First-principles data

Ba$_{2}$SrHf$_{3}$O$_{9}$ [P4/mmm] | GGA-PBEsol | volume 14.2 Å³/atom
PbLaFeSnO6 [Pc] | r2SCAN+rVV10 (remark: not the ground state) | volume 12.8 Å³/atom